hcp Ag(0001), d_slab = 9.6 Å by PW91 → work function 4.44 eV [experiment: Ag (phase not stated): work function 4.26 eV (relatively uncertain value, photoemission)]
nisbite (NiSb2), (010) slab, d_slab = 15.9 Å by DFT-LDA → work function 4.63 eV
SnPb2Si3Ge6 (space group P31m), (10-10) surface, 18.7 Å film by r²SCAN → work function 4.13 eV
monoclinic Ag2CuSn(100) (space group P21/m), d_slab = 9.8 Å by GGA-PBE → work function 4.23 eV
tetragonal PtPd(110) (space group I41/amd), d_slab = 8.4 Å by GGA-PBE → work function 5.15 eV
YFeNiSi2 (space group I-4m2), (100) surface, 3.8 Å film by GGA-PBEsol (remark: doubtful) → work function 4.26 eV
tetragonal LaAuAl3(100) (space group I4mm), d_slab = 6.6 Å by GGA-PBEsol → work function 3.96 eV
CoPdGe (space group P4/nmm), (100) surface, 7.1 Å film by r²SCAN (remark: doubtful) → work function 4.63 eV
TaNb2CN2 (space group Immm), (001) surface, 9.5 Å film by GGA-PBE → work function 3.38 eV
khatyrkite (Al2Cu), (101) slab, d_slab = 3.8 Å by r²SCAN → work function 4.59 eV
PdTaNbS6, free-standing 2D crystal by r²SCAN → work function 5.63 eV
GeIn2Te4, neutral Te monovacancy (6-fold site) in a sheet, periodic cell with 28 atoms by DFT-LDA → work function 5.04 eV